At the r²SCAN+rVV10 level, Ca1 In1 (Pm-3m) shows a formation energy of -0.58 eV/atom. At the strained cells' stresses (r²SCAN+rVV10) level, Sr4SeS3 (C2/m) shows a longitudinal modulus, as AMSET was given it of 98 GPa.